When a Ca2 O8 Ru3(110) slab in C2/m (O-terminated, with O and Ca beneath) is calculated with r²SCAN, the m_loc of the uppermost Ru sites is 1.04 μ_B.
When a Ba3 Fe2 O5 Te1(001) slab in P4/mmm (terminated by half a layer of Te, with Ba beneath) is calculated with r²SCAN, the m_loc of the uppermost Fe sites is 3.59 μ_B.
We ran r²SCAN+U on a Mn1 O3 Zn1(0001) slab in R3̄ (Zn-terminated, with 3 O beneath) and found that its m_loc of the uppermost Mn sites is 2.60 μ_B.
We ran r²SCAN on a β-Cu₂P₂O₇(110) slab (O-terminated, with O and Cu beneath) and found that its m_loc of the uppermost Cu sites is 0.65 μ_B.
When a Cu3 O4 Sr1(001) slab in Cmmm (terminated by half a layer of Sr, with Cu₃O₄ beneath) is calculated with r²SCAN, the m_loc of the uppermost Cu sites is 0.54 μ_B.
We ran r²SCAN on a Cr1 Pt1 Ti2(100) slab in P4/mmm (terminated by half a layer of Ti, with CrPt beneath) and found that its m_loc of the uppermost Ti sites is 0.82 μ_B.
We ran r²SCAN+U on a Co1 F3(311̄) slab in C2/c (terminated by 2 F, with F beneath) and found that its m_loc of the uppermost Co sites is 2.92 μ_B.
We ran r²SCAN on the (010) surface of CuIrO4 in Cmmm (ending in O over CuIrO2) and found that its m_loc of the uppermost Cu sites is 0.34 μ_B and its m_loc of the uppermost Ir sites is 0.23 μ_B.
We ran r²SCAN+U on a Ba1 Co1 O2(101̄0) slab in P3₁21 (CoO-terminated, with Ba beneath) and found that its m_loc of the uppermost Co sites is 2.22 μ_B.
We ran r²SCAN+U+rVV10 on the (11-20) surface of CsNiCl3 in P63/mmc (ending in Cl over CsNiCl) and found that its m_loc of the uppermost Ni sites is 1.67 μ_B.
When a Ba1 Cr2 O14 P4(001) slab in P1̄ (O-terminated, with PO beneath) is calculated with r²SCAN+U, the m_loc of the uppermost Cr sites is 2.39 μ_B.
When a Ba2 Cu1 O6 W1(001) slab in I4/mmm (terminated by half a layer of Ba, with O beneath) is calculated with r²SCAN, the m_loc of the uppermost Cu sites is 0.66 μ_B.